Crystal & Space group & System & Functional & Result \\
\hline
Al$_{3}$N$_{2}$Sb & No. 156 & - & GGA-PBEsol & c-axis resistivity–mean free path product 143.2 10⁻¹⁶ Ω m² \\
TiB$_{2}$ (titanium diboride) & No. 191 & at the lattice parameters of ZrB$_{2}$ & GGA-PBEsol & c-axis resistivity–mean free path product 26.68 10⁻¹⁶ Ω m² \\
TiTaSi$_{2}$ & No. 123 & - & GGA-PBEsol & c-axis resistivity–mean free path product 8.419 10⁻¹⁶ Ω m² \\
L11 PtCu & R-3m & +4.5% uniaxial strain along [0001], other dimensions held & GGA-PBEsol & c-axis resistivity–mean free path product 12.32 10⁻¹⁶ Ω m²; uniaxial stress (tension positive) 13.36 GPa \\